We ran r2SCAN (VASP) on Sc on Si's site at the I3 (T2) stacking fault on (0001) in Si (P63/mmc) (charge -1, relative to its site in the bulk) (remark: not checked against measurements; a lower structure may be missing) and found that its segregation energy in a hexagonally stacked layer 1.2 Å from the fault centre is 0.125 eV, its site energy at 2.0 Å from the fault center (cubic stacking) is 0.043 eV, its site energy at 4.3 Å from the fault center (cubic stacking) is 0.050 eV, its segregation energy in a hexagonally stacked layer 5.1 Å from the fault centre is 0.135 eV and its segregation energy in a hexagonally stacked layer 13.8 Å from the fault centre is 0.002 eV. When Se_Ge at the (111) CTB in germanium (Fd-3m) (net charge 0, measured from its energy on the bulk site) is calculated with HSE06 on r2SCAN geometries (VASP) (remark: not checked against measurements), the segregation energy in a hexagonally stacked layer 1.2 Å from the fault centre is -0.091 eV and the site energy at 2.1 Å from the fault center (cubic stacking) is -0.195 eV. When As occupying the C lattice site at a (4,4)-type quadruple Shockley fault lying in the (0001) plane of silicon carbide (P6₃mc) (4H, Zhdanov indices toward the Si-face, defect charge +1, vs. its bulk cubic site on the low-energy side of the polar SF) is calculated with PBEsol on rescaled r2SCAN geometries (VASP) (remark: not checked against measurements; uncertain by about 0.01 eV from the potential step across the fault), the E_seg (hexagonal stacking, 0.9 Å from the fault midplane toward the cation face) is 0.135 eV, the site energy at 1.6 Å from the fault center toward the anion face (cubic stacking) is 0.172 eV and the site energy at 4.1 Å from the fault center toward the anion face (cubic stacking) is 0.113 eV. We ran PBEsol on rescaled r2SCAN geometries (VASP) on Sn_P at the (111) CTB in gallium(III) phosphide (F-43m) (rotational twin, -1 charge state, energy zero at its bulk site on the lower-energy side of the polar interface) (remark: not checked against measurements; uncertain by about 0.005 eV from the potential step across the fault) and found that its E_seg (hexagonal stacking, 1.2 Å from the fault midplane toward the cation face) is -0.025 eV and its site energy at 2.0 Å from the fault center toward the anion face (cubic stacking) is -0.004 eV.